{"compound": "fluorite-type cobalt disilicide(1 1 0)", "space_group": "Fm-3m", "system": "9.4 Å film", "method": "PBEsol", "mean nearest-neighbour distance [Å]": 2.285, "extent of the slab's atomic coordinates along the surface normal [Å]": 7.515, "smallest interatomic separation [Å]": 2.281}
{"compound": "ordered MoS0.75Se0.5Te0.75", "space_group": "Cm", "method": "PBE", "remark": "doubtful: it includes the strain energy of another functional's geometry", "heat of formation [eV atom⁻¹]": -0.56}
{"compound": "gallium(II) sulfide (GaS)", "system": "Zn at the Ga position in a sheet, 1 in 18", "method": "PBEsol", "remark": "doubtful", "E_vac − E_VBM [eV]": 5.98}
{"compound": "SnGeSi4(0 1 0)", "space_group": "Imm2", "system": "18.0 Å film, hydrogen-capped", "method": "r2SCAN", "E_vac − E_VBM [eV]": 4.22}
{"compound": "CoNiAl2", "space_group": "P4/mmm", "method": "PW91", "DOS near EF (about ±0.2 eV) [states/eV per atom]": 0.480, "mean Fermi velocity ⟨vF⟩ [10⁵ m/s]": 4.709, "spin polarization ratio near the Fermi energy [%]": 18.42, "maximum spin magnetic moment on a single atom [Bohr magnetons]": 0.490}
{"compound": "ordered W0.5Mo0.5Te2", "space_group": "Pmma", "system": "two-dimensional crystal, 2 layers", "method": "LDA (VWN)", "remark": "doubtful", "reciprocal of the direction-averaged inverse hole effective mass [m_e]": 0.549}
{"compound": "CoNiB2", "space_group": "Amm2", "method": "SevenNet-l3i5 (machine-learned potential)", "K0 [GPa]": 286}
{"compound": "MgHg3Zn2O6", "space_group": "P3m1", "system": "Mn substituting for Zn (site 2 of 2), 1 in 6", "method": "rVV10", "remark": "doubtful: the moment doesn't fit the electron count, so bands are partly filled on this k-mesh", "total spin magnetic moment of the cell [Bohr magnetons]": 4, "maximum spin magnetic moment on a single atom [Bohr magnetons]": 2.786}